According to DFT (PBE), BaAl2SnO6 (P4/mmm) has a density of 6.050 g cm⁻³, an average nearest-neighbour interatomic distance of 2.037 Å, a cell length a of 3.855 Å, a c-axis lattice parameter of 7.498 Å and a ⟨d⟩ from the Sn site to its 12 NNs of 2.597 Å.

At the DFT (PBE) level, Cu2NiAg (F-43m) shows a density of 9.243 g cm⁻³, an average nearest-neighbour interatomic distance of 2.578 Å, a cell length a of 5.953 Å and a ⟨d⟩ from the Ag site to its 8 NNs of 2.578 Å.

According to DFT (PBEsol), Hg₂ZnS₂Se (#44) has a density of 6.938 g cm⁻³, an average nearest-neighbour interatomic distance of 2.417 Å, a cell length a of 4.095 Å, a b-axis lattice constant of 12.22 Å, a c-axis lattice parameter of 5.833 Å and a ⟨d⟩ from the Hg site to its 4 NNs of 2.574 Å.

At the DFT (r2SCAN) level, Hf2ZrTaSi4 (Pmm2) shows a density of 8.921 g cm⁻³, an average nearest-neighbour interatomic distance of 2.658 Å, a cell length a of 3.761 Å, a b-axis lattice constant of 7.527 Å, a c-axis lattice parameter of 4.877 Å and a ⟨d⟩ from the Ta site to its 6 NNs of 2.648 Å.

At the DFT (PBE) level, NaCl-type zirconium monosulfide shows a density of 5.731 g cm⁻³, an average nearest-neighbour interatomic distance of 2.614 Å, a cell length a of 5.228 Å and a ⟨d⟩ from the Zr site to its 6 NNs of 2.614 Å. Measurements on it find a = 5.25 Å (cF8).

At the r2SCAN+D3(BJ) level, SnReS₃Se (#156) shows a density of 6.379 g cm⁻³, an average nearest-neighbour interatomic distance of 2.512 Å, a cell length a of 3.454 Å, a c-axis lattice parameter of 12.10 Å and a ⟨d⟩ from the Re site to its 6 NNs of 2.474 Å.

At the PBE+D3(BJ) level, Y₂OSeTe (#160) shows a density of 5.936 g cm⁻³, an average nearest-neighbour interatomic distance of 2.622 Å, a cell length a of 3.917 Å, a c-axis lattice parameter of 25.29 Å and an average distance from the Y site to its first coordination shell of 2.684 Å.

At the rev-vdW-DF2 level, lead metastannate (PbSnO₃) (#99) shows a density of 8.877 g cm⁻³, an average nearest-neighbour interatomic distance of 2.152 Å, a cell length a of 4.102 Å, a c-axis lattice parameter of 4.156 Å and an average distance from the Sn site to its first coordination shell of 2.018 Å. As measured, PbSnO3 (phase not stated) has a density of 8.1 g/cm³.